Simulation summary

Compound & Case & Functional & Remark & Ferroelectric switching barrier [meV per formula unit] & ΔE(reversed − initial), same dopant site occupancy [meV per formula unit] & Half the switched polarization along c [μC/cm²] \\
\hline
wurtzite ZnO with Cd on 8.33% of the cation sites & (0001) film at -2% biaxial strain, one quasi-random Zn44Cd4O48 cell, uniform polarization reversal through the layered hexagonal structure & DFT-LDA & not checked against measurements & 348.6 & 0.0 & 95.4 \\
HfO$_{2}$:(Si,Sn) in the polar Pca2₁ phase, on 3.12% and 3.12% of cation sites respectively & stress-free, one quasi-random Hf30SiSnO64 cell, uniform polarization reversal through the tetragonal structure & DFT-LDA & not checked against measurements; the tetragonal structure is distorted & 52.9 & 3.8 & 52.3 \\